Crystal, Symmetry, Theory, Remark, Result
NaUNpS4, "Imma, #74", r2SCAN+rVV10, -, average Bader volume per Na atom 10.7 Å^3; average Bader volume per U atom 20.1 Å^3; average Bader volume per Np atom 20.9 Å^3; average Bader volume per S atom 35.1 Å^3
Tl2CeF6, Immm, r²SCAN, -, per-atom electron population of the occupied Tl(6s) states 1.9; VBM-referenced center of mass of the occupied Tl 6s partial DOS -1.63 eV; per-atom electron population of the occupied Tl(6p) states 0.4; VBM-referenced center of mass of the occupied Tl 6p partial DOS -3.07 eV; per-atom electron population of the occupied Ce(5d) states 1.1; VBM-referenced center of mass of the occupied Ce 5d partial DOS -3.75 eV
Rh3Zn2In, "P4/mmm, #123", r²SCAN, -, K_0 188 GPa
Sr3Au2In, "P4/mmm, #123", r²SCAN, "metallic, and in good metals electrons carry most of the heat", ratio of bulk to shear moduli (K/G) 1.95; v_l 3.01 km/s; transverse acoustic velocity 1.66 km/s; average sound speed v_avg 1.85 km/s; characteristic Debye temperature Θ 178 K; amorphous limit of the lattice thermal conductivity 0.37 W/m·K
MgInTiS4, "Imma, #74", r²SCAN, -, magnetic moment 0.00 Bohr magnetons per atom
LaY3, "P-6m2, #187", r²SCAN, -, magnetic moment 0.10 Bohr magnetons per atom
BaAgIn3, "Cmcm, #63", r²SCAN, -, elastic constant C44 26.3 GPa; elastic constant C55 27.3 GPa; elastic constant C66 28.6 GPa
K4CrO5, "I4, #79", r²SCAN, -, "electron DOS mass m_de 33 mₑ; effective density of states for electrons at T = 300 K 4.9e+21 cm^-3; spacing of the two lowest CBs 0.34 eV; m*_DOS,h 42 mₑ; N_v at 300 K 6.9e+21 cm^-3; energy separation between the two highest valence bands 0.72 eV"
ZrTa3Si2, "Fmm2, #42", r²SCAN, -, formation enthalpy -0.63 eV/atom
Mn5B2As, I4/mcm, r²SCAN, -, 3d-projected local density of states at the Fermi level per eV per manganese atom 0.81; 2p-projected local density of states at the Fermi level per eV per boron atom 0.11; 4s-projected local density of states at the Fermi level per eV per arsenic atom 0.016; 4p-projected local density of states at the Fermi level per eV per arsenic atom 0.25
CrMn5Co6, "Immm, #71", r²SCAN, -, resistivity–mean free path product along the worst axis 19.8 ×10⁻¹⁶ Ω m²; spin polarization of the current 76 %
bismuth orthophosphate, "Pmn21, #31", r²SCAN, -, "electron DOS mass m_de 1.1 mₑ; effective density of states for electrons at T = 300 K 3e+19 cm^-3; spacing of the two lowest CBs 0.51 eV; hole eff. mass 0.82 mₑ; m*_DOS,h 1.6 mₑ; N_v at 300 K 5e+19 cm^-3"
C4H8BrNO2, P212121, HSE06, -, computed energy gap 5.87 eV
Y2TiNbGe2, "P-4m2, #115", r²SCAN, -, EFG tensor eigenvalue V_zz for Y -2.81 ×10²¹ V/m²; quadrupole asymmetry parameter for yttrium 0.07; EFG tensor eigenvalue V_zz for Ti 1.67 ×10²¹ V/m²; quadrupole asymmetry parameter for titanium 0.00; Ti quadrupolar coupling constant C_Q (absolute value) 9.97 MHz; maximum titanium nuclear quadrupole resonance (NQR) frequency 2.14 MHz
K2CoO2, "P21/c, #14", r2SCAN+U, -, formation enthalpy -1.36 eV/atom
BaCr10O15, "Cmce, #64", HSE06, -, computed energy gap 0.86 eV